Simulation summary

* bare Ru(0001), reaction Ru(dmbd)(CO)3 → Ru(dmbd)(CO)2* + CO* (Ru(dmbd)(CO)3 = tricarbonyl(2,3-dimethylbutadiene)ruthenium) at a full inhibitor layer of ethanol (bound by EtOH → C2H5O* + ½ H2; 5.7 per nm²), 1.57 nm² cell: optB88-vdW//r²SCAN+rVV10 (remark: not checked against measurements; the inhibitors move aside, over an unknown barrier) ΔE_rxn (separated reactants → adsorbed products) -0.66 eV